- RuIr3 [I4/mmm, no. 139]: DFT-HSE06 (remark: doubtful: it includes the strain energy of another functional's geometry) E_form -0.02 eV/atom
- ordered CdBr0.25Cl1.75 [Pm, no. 6]: rVV10 E_form -1.26 eV/atom
- PtCu2Al [P2/m, no. 10]: rev-vdW-DF2 (remark: doubtful: it includes the strain energy of another functional's geometry) E_form -0.40 eV/atom
- TiAu5 [P-62m, no. 189]: OFR2 E_form -0.22 eV/atom